Computed values

crystal; space group; method; result
tetragonal ordered AlAs0.5P0.5; P-4m2; r2SCAN+rVV10; bulk elastic modulus 85 GPa
orthorhombic BeOsW; Ima2; r2SCAN, Reuss's bound at 300 K; bulk modulus in the Reuss approximation at T = 300 K from the r2SCAN meta-GGA 307.3 GPa
orthorhombic CuIP4Se4; Cmce; r2SCAN+rVV10; "modulus of rigidity 12 GPa; tensile modulus 27 GPa"
tetragonal MgMnTe2; P-4m2; r2SCAN meta-GGA; "mass per unit volume 4.26 g cm⁻³; ΔE vs. competing phases 14 meV atom⁻¹; energy of cohesion 3.19 eV per atom"